First-principles data

Calculations on vacancy-mediated platinum diffusion in HfC [Fm3̄m] (on the C sublattice, in a pair with one C vacancy) with r2SCAN yield a QB(Pt, TS) from Bader charge analysis of -1.34 e, a Pt magnetic moment at the saddle point of 0 Bohr magnetons, a saddle-point relaxation volume of 24.9 Å^3, a minimum Pt-C distance at the transition state of 2.15 angstrom and a minimum Pt-Hf distance at the transition state of 2.51 angstrom.
With r2SCAN on r2SCAN+rVV10 geometries, we obtain for a Pt atom (in C9H15Pt; bonded to 8 C) of the adsorbed product of the step Pt(MeCp)Me3 → C9H15Pt* + H* (Pt(MeCp)Me3 dissociates at a C-H bond of the ring's methyl) on bare Pt(111) (coverage 0.94 per nm²) (remark: the program warned about the relaxation's electronic state; the product may have lower forms; a charge-transfer final state, so the main line may lie higher) a Bader charge of Pt with the core hole (hole charge included) of 0.42 e and a number of electrons gained by the adsorbate on core-hole formation from Bader analysis, which overestimates the charge transfer of 0.90.
Calculations on vacancy-mediated platinum diffusion in MoN [Pnma] (Mo-site substitution plus Mo vacancy, b < c < a cell convention) with r2SCAN (remark: a structure wasn't relaxed in its final electronic state) yield a Bader charge on Pt in the most stable configuration of 0.45 e, a μ(Pt) in the lowest-energy state of 0 Bohr magnetons, a ΔV_rel (ground state) of -0.9 Å^3 and a shortest Pt-N distance in the lowest-energy state of 1.97 angstrom.
Calculations on one Pt atom on free-standing monolayer 1H-MoS2 with two S vacancies, one in each face and as close as they can be, at 4% biaxial tension (where it lands) with r2SCAN+rVV10 yield a net atomic charge of Pt from Bader analysis of -0.48 e, a local magnetic moment on the Pt atom from Hirshfeld partitioning of 0.00 Bohr magnetons, a net spin moment of 0.0 Bohr magnetons and a minimum Pt–Mo distance of 2.60 angstrom.
With r2SCAN, we obtain for migration of the platinum interstitial in IrO₂ [P4₂/mnm] (remark: a structure wasn't relaxed in its final electronic state) a QB(Pt, TS) from Bader charge analysis of 0.65 e, a Pt magnetic moment at the saddle point of 0 Bohr magnetons, a saddle-point relaxation volume of 13.7 Å^3, a minimum Pt-O distance at the transition state of 2.03 angstrom and a minimum Pt-Ir distance at the transition state of 2.47 angstrom.
Calculations on Pt_i in amorphous Ta₅₀N₃₂O₁₈ (relaxed from the largest voids, site-averaged) with r2SCAN (remark: a learned potential made the glass) yield a QB(Pt) at the TS of the lowest-Ea hop of -0.98 e, a V_Bader(Pt) at the lowest-barrier saddle point of 23.9 Å^3, an on-site magnetic moment of platinum at the saddle point of the lowest-activation-energy hop of 0 Bohr magnetons and a first-neighbor distance of Pt at the saddle of the hop with the lowest activation energy of 2.22 angstrom.
With r2SCAN, we obtain for Pt_Mg in MgO (charge -2, atom: Pt with 4 O at 2.03 to 2.56 Å and 5 Mg at 2.34 to 2.60 Å, part of the defect) a ground-state Bader charge of Pt of -0.41 e.